{"formula": "MnFe3PtPd", "sg": "Pmm2", "xc": "GGA-PBEsol", "remark": "doubtful; without LO-TO splitting", "top optical phonon [cm⁻¹]": 252}
{"formula": "NbGeAs", "sg": "P4/nmm", "xc": "HSE", "density of states within about 0.2 eV of the Fermi level [states/eV per atom]": 0.227}
{"formula": "triclinic BaSrPt₂In₄ intermetallic", "sg": "P-1", "xc": "TASK", "density of states within about 0.4 eV of the Fermi level [states/eV per atom]": 0.356}
{"formula": "tetragonal TiAu₂ intermetallic", "sg": "I4/mmm", "case": "(101) face, t_film = 6.3 Å", "xc": "GGA-PBEsol", "work function [eV]": 4.99}
{"formula": "orthorhombic B₅N₃P₂", "sg": "Imm2", "case": "neutral boron vacancy (next to 3 N), 70-atom supercell", "xc": "SCAN0", "calculated widest gap near the Fermi level [eV]": 0.863, "calculated gap between filled and empty levels [eV]": 0.000, "net spin moment of the cell [μB]": 1, "largest spin moment on one atom [μB]": 0.326}
{"formula": "trigonal Co₂Pt₃Ni intermetallic", "sg": "P-3m1", "xc": "PET-OMat-S (machine-learned potential)", "shear modulus (Hill average) [GPa]": 90.72, "Young's modulus (Hill average) [GPa]": 237.1, "elastic constant C11 [GPa]": 362.9, "elastic constant C12 [GPa]": 147.0, "elastic constant C13 [GPa]": 117.7, "elastic constant C33 [GPa]": 349.8}
{"formula": "tetragonal barium silver copper fluoride (BaAg₂CuF₈)", "sg": "I-4", "case": "neutral silver vacancy (4-fold site), 24-atom supercell", "xc": "GGA-PBEsol", "density of states within about 0.4 eV of the Fermi level [states/eV per atom]": 0.263, "spin polarisation near the Fermi level [%]": -48.01, "net spin moment of the cell [μB]": 1.001, "largest spin moment on one atom [μB]": 0.353}
{"formula": "tetragonal Ti₄MoRh₁₁ intermetallic", "sg": "P4/mmm", "case": "middle impurity pair", "xc": "GGA-PBEsol", "density of states within about 0.4 eV of the Fermi level [states/eV per atom]": 0.885, "interaction energy of the pair (negative for attraction) [eV]": 0.107}
{"formula": "titanium vanadium carbide (Ti₃V₂C₅)", "case": "(010) surface slab, ~8 Å thick, outermost Ti replaced by Ta", "xc": "BLYP", "density of states within about 0.2 eV of the Fermi level [states/eV per atom]": 0.409}
{"formula": "Pd9AgZn2", "sg": "P4/mmm", "xc": "GGA-PBEsol", "density of states within about 0.4 eV of the Fermi level [states/eV per atom]": 0.862}
{"formula": "tetragonal HfZr₂TiSi₄O₁₆", "sg": "P-4m2", "xc": "HSE", "calculated band gap [eV]": 4.20}
{"formula": "SnGe5Si8", "sg": "R3m", "case": "neutral Ge-on-Si antisite (site 1 of 8), 42-atom cell", "xc": "HSE", "density of states within about 0.4 eV of the Fermi level [states/eV per atom]": 0.049}